DFT results

Formula; Space group; System; Functional; Remark; Result
NbSiSb; P4/nmm; (101) surface, 9.9 Å film; HISS; -; density of states within about 0.2 eV of the Fermi level 0.443 states/eV per atom
tetragonal ordered Sn0.25Si0.25Ge0.5; P-4m2; lead at the silicon position (site 2 of 2), site fraction 1/6; PET-OMAD-S (machine-learned potential); -; substitution energy 0.5 eV
monoclinic RuCo2Ni2Al5; Cm; (11-20) surface, 8.1 Å slab; HSE06 hybrid DFT; -; "density of states within about 0.2 eV of the Fermi level 0.204 states/eV per atom; spin polarisation near the Fermi level 4.23 %; largest spin moment on one atom 1.687 μB"
monoclinic Al5P2As2Sb; Cm; -; r2SCAN meta-GGA; doubtful; mean electron mass 0.33 m_e
tetragonal HfTi5Nb2N8; I4/mmm; -; AM05; doubtful: it includes the strain energy of another functional's geometry; energy of formation -1.9 eV/atom
trigonal RuRhCoAl; P3m1; (11-20) surface, 8.2 Å slab; HSE06 hybrid DFT; -; calculated band gap 0.0 eV
MgZnGa6; P4/mmm; Si substituting for Ga (next to 8 Ga, 2 Mg and 2 Zn), 1 in 24; GGA-PBEsol; -; substitution energy 0.5 eV
Ca2Sc2Sb2P; I4/mmm; (100) surface, 7.2 Å film; r2SCAN meta-GGA; -; density of states within about 0.2 eV of the Fermi level 0.641 states/eV per atom
tetragonal K2UO4; I4/mmm; neutral vacant uranium site, supercell size: 35 atoms; PBEsol+U; -; "net spin moment of the cell 6 μB; largest spin moment on one atom 1.061 μB"
orthorhombic YRhGa; Pnma; (010) surface, 6.4 Å slab; GGA-PBEsol; -; work function 3.6 eV
Pt2PdIn4; -; (10-11) film, about 7 Å thick (on the ordered crystal's own axes); GGA-PBEsol; -; work function 4.3 eV
orthorhombic Sr3GeO; Imma; bismuth at the germanium position, site fraction 1/8; SCAN+rVV10; doubtful: it includes the strain energy of another functional's geometry; substitution energy -0.5 eV
orthorhombic Ti8Cd2CuAg; Pmm2; -; r2SCAN meta-GGA; -; mean distance from Cu to its 12 nearest neighbours 2.841 Å
trigonal VB2; P-3m1; -; HISS+SOC; -; density of states within about 0.4 eV of the Fermi level 0.269 states/eV per atom
tetragonal MnNi14Sn; P4/mmm; neutral oxygen at an interstitial site, supercell size: 32 atoms; SOGGA; -; "density of states within about 0.4 eV of the Fermi level 1.365 states/eV per atom; spin polarisation near the Fermi level -35.45 %; net spin moment of the cell 19.14 μB; largest spin moment on one atom 3.138 μB"
monoclinic InAl2BP4; Pm; tin at the phosphorus position (site 4 of 4), site fraction 1/16; HSE06 hybrid DFT; doubtful; "net spin moment of the cell 0.000 μB; largest spin moment on one atom 0.000 μB"
monoclinic NbSnS2Se2; C2/m; atomically thin sheet, number of layers: 1; r2SCAN+D3(BJ); -; cleavage energy 0.3 J/m2
Ga3AlN2As2; Cm; neutral As-on-Ga antisite (site 2 of 3), 32-atom cell, from the pure elements; GGA-PBEsol; -; defect formation energy 1.7 eV
Mn5Ge; -; (100) film, about 7 Å thick, with Cu for the outermost Mn; GGA-PBEsol; doubtful; "mean distance to the nearest neighbour 2.423 Å; height between the outermost atoms 5.790 Å; distance from a replaced site to the nearest atom of the rest of the film 2.428 Å"
BaLaSi2; Cmcm; (100) surface, 4.6 Å film; HSE06 hybrid DFT; doubtful: it includes the strain energy of another functional's geometry; surface energy 0.9 J/m2
tetragonal V3B2; P4/mbm; (100) surface, 11.4 Å slab; DFT-LDA; -; work function 4.5 eV
tetragonal TaRuRhGe; I-4m2; -; HSE06 hybrid DFT; -; density of states within about 0.2 eV of the Fermi level 0.101 states/eV per atom
cubic CrRh3; Pm-3m; (311) surface, 4.5 Å slab; PBEsol+SOC; -; calculated band gap 0.0 eV
monoclinic In2AlGaO6; Cm; -; TASK; -; "hole mass (harmonic mean over directions) 1.635 m_e; median energy of the optical transitions 11.77 eV"
monoclinic Ta3Mo8; C2/m; -; GGA-PBEsol; -; energy of formation -0.1 eV/atom
trigonal Ba3Hf2InO9; P-3m1; strontium at the barium position (site 1 of 2), site fraction 1/6; r2SCAN+D3(BJ)-ATM; -; density of states within about 0.4 eV of the Fermi level 0.732 states/eV per atom
monoclinic Ti2Pd3; C2/m; cadmium at the titanium position, site fraction 1/12; HSE06 hybrid DFT; doubtful; substitution energy 0.4 eV
BaPbF6; R-3; (11-20) surface, 7.4 Å film; r2SCAN meta-GGA; -; surface energy 0.2 J/m2
TiSi2C3; P3m1; (11-20) surface, 9.4 Å film; DFT-LDA; -; ionization energy 4.9 eV
BaPdAgZn; -; (11-20) slab, approximately 9 Å thick; HSE06 hybrid DFT; -; work function 3.1 eV
tetragonal BaMg4Ge2Si; P4/mmm; neutral vacant germanium site, 32-atom simulation cell, with respect to the elemental phases; HSE06 hybrid DFT; doubtful: it includes the strain energy of another functional's geometry; defect formation energy 1.9 eV
orthorhombic SrAg2GaSn; Imm2; -; r2SCAN meta-GGA; -; "lattice constant a 4.411 Å; lattice constant b 4.587 Å; lattice constant c 11.63 Å"